[r²SCAN] tetragonal Ag2CdSe4 (space group #88), at 8 GPa: lowest optical phonon at the zone centre (negative if imaginary) = -36.05 cm⁻¹
[r2SCAN+D3(BJ)] trigonal Sn3Pt2S8Se2 (space group #156), -1.5% uniaxial strain along [11-20], other dimensions held: lowest optical phonon at the zone centre (negative if imaginary) = 14.70 cm⁻¹
[GGA-PBEsol] triclinic Ba3As2P4N8O6 (space group #2), +2.4% uniaxial strain along [001]: lowest optical phonon at the zone centre (negative if imaginary) = 52.15 cm⁻¹, mean electronic relative permittivity = 4.032, long-wavelength refractive index (mean over directions) = 2.008
[GGA-PBEsol] niggliite (PtSn), +1.6% biaxial strain in the (11-20) plane: lowest optical phonon at the zone centre (negative if imaginary) = 74.23 cm⁻¹
[PET-OMAD-S (machine-learned potential)] monoclinic PdAlTe4 (space group #12), -2.4% biaxial strain in the (001) plane, other dimensions held: lowest optical phonon at the zone centre (negative if imaginary) = 50.24 cm⁻¹
[LDA+SOC] InP, -1% biaxial strain in the (110) plane: lowest optical phonon at the zone centre (negative if imaginary) = 307.9 cm⁻¹
[r²SCAN] trigonal CsHgBiF6 (space group #143): lowest optical phonon at the zone centre (negative if imaginary) = 49.38 cm⁻¹, mean electronic relative permittivity = 3.167, long-wavelength refractive index (mean over directions) = 1.780, birefringence (extraordinary less ordinary index) = 0.084
[GGA-PBEsol] triclinic ordered AgZnAl0.5Ga0.5S3 (space group #1): lowest optical phonon at the zone centre (negative if imaginary) = 46.04 cm⁻¹
[GGA-PBEsol] In2GaAs3 (space group I-4m2): lowest optical phonon at the zone centre (negative if imaginary) = 48.42 cm⁻¹, mean lattice thermal conductivity at 300 K = 14.76 W/(m K), lattice thermal conductivity across the c axis at 300 K = 15.69 W/(m K), lattice thermal conductivity along the c axis at 300 K = 12.90 W/(m K), mean lattice thermal conductivity at 300 K with a single isotope of each element = 14.81 W/(m K)
[r²SCAN] tetragonal Pt4Pd3Si (space group #139): lowest optical phonon at the zone centre (negative if imaginary) = 70.06 cm⁻¹
[rVV10] tetragonal Ag2WS4 (space group #121), +3% uniaxial strain along [100]: lowest optical phonon at the zone centre (negative if imaginary) = 40.75 cm⁻¹
[r²SCAN] monoclinic AlNb4 (space group #12): lowest optical phonon at the zone centre (negative if imaginary) = 103.1 cm⁻¹
[r²SCAN] Cd2SiO4 (space group I-42d): lowest optical phonon at the zone centre (negative if imaginary) = 68.48 cm⁻¹
[r²SCAN] ScGaAlN3 (space group I4mm), at 5 GPa: lowest optical phonon at the zone centre (negative if imaginary) = 145.7 cm⁻¹, mean lattice thermal conductivity at 300 K = 6.997 W/(m K), lattice thermal conductivity across the c axis at 300 K = 7.987 W/(m K), lattice thermal conductivity along the c axis at 300 K = 5.018 W/(m K), mean lattice thermal conductivity at 300 K with a single isotope of each element = 7.010 W/(m K)
[GGA-PBEsol] orthorhombic MnAu5 (space group #65): lowest optical phonon at the zone centre (negative if imaginary) = 64.18 cm⁻¹
[r²SCAN] hexagonal ScInSe2 (space group #194), -1% biaxial strain in the (0001) plane: lowest optical phonon at the zone centre (negative if imaginary) = 35.63 cm⁻¹
[GGA-PBEsol] cubic CaLiScIn (space group #216): lowest optical phonon at the zone centre (negative if imaginary) = 129.2 cm⁻¹
[PET-OMat-S (machine-learned potential)] Ca4RuN4 (space group P-1): lowest optical phonon at the zone centre (negative if imaginary) = 111.6 cm⁻¹
[GGA-PBEsol] tetragonal K2CaCdSb2 (space group #115), +1.2% uniaxial strain along [100]: lowest optical phonon at the zone centre (negative if imaginary) = 70.47 cm⁻¹
[PET-MAD-S 1.6 (machine-learned potential)] orthorhombic Sn3Se4 (space group #55), on the lattice of Pb3Se4: lowest optical phonon at the zone centre (negative if imaginary) = 19.06 cm⁻¹
[r²SCAN] NaLi2Zr3Rh3Sn3 (space group Imm2), at 3 GPa: lowest optical phonon at the zone centre (negative if imaginary) = 102.0 cm⁻¹
[MACE-MPA-0 (machine-learned potential)] rhombohedral LaLuSbTe (space group #160): lowest optical phonon at the zone centre (negative if imaginary) = 85.12 cm⁻¹
[HSE12s] B5PAs2Sb2 (space group Imm2): lowest optical phonon at the zone centre (negative if imaginary) = 104.4 cm⁻¹
[PET-OMat-S (machine-learned potential)] monoclinic Cu5In (space group #12), +1.5% biaxial strain in the (001) plane: lowest optical phonon at the zone centre (negative if imaginary) = 75.10 cm⁻¹
[HSE12] orthorhombic Ba2SnO4 (space group #55), on the lattice of Ba2PtO4: lowest optical phonon at the zone centre (negative if imaginary) = 68.10 cm⁻¹
[r²SCAN] orthorhombic ordered Rb0.5K0.5AuSe0.5S0.5 (space group #38), -0.5% biaxial strain in the (001) plane: lowest optical phonon at the zone centre (negative if imaginary) = 29.33 cm⁻¹, mean electronic relative permittivity = 4.373, long-wavelength refractive index (mean over directions) = 2.091
[r²SCAN] tetragonal KCoO2 (space group #129), +2% biaxial strain in the (001) plane (remark: not the ground state; doubtful: two programs disagree under PBEsol): lowest optical phonon at the zone centre (negative if imaginary) = 99.03 cm⁻¹
[r2SCAN+D3(BJ)] monoclinic AgAuS (space group #11), +2% biaxial strain in the (100) plane: lowest optical phonon at the zone centre (negative if imaginary) = 12.84 cm⁻¹
[GGA-PBEsol] hexagonal ordered NaCuSe0.5Te0.5 (space group #187): lowest optical phonon at the zone centre (negative if imaginary) = 44.72 cm⁻¹
[r²SCAN] rhombohedral Sn3AsO4F3 (space group #146): lowest optical phonon at the zone centre (negative if imaginary) = 58.26 cm⁻¹, mean electronic relative permittivity = 3.468, long-wavelength refractive index (mean over directions) = 1.862, birefringence (extraordinary less ordinary index) = 0.027
[r²SCAN] triclinic NaAg2BiBr3Cl3 (space group #1): lowest optical phonon at the zone centre (negative if imaginary) = 26.69 cm⁻¹, mean electronic relative permittivity = 3.951, long-wavelength refractive index (mean over directions) = 1.988
[rev-vdW-DF2] 3R-MoS2, at 4 GPa: lowest optical phonon at the zone centre (negative if imaginary) = 290.6 cm⁻¹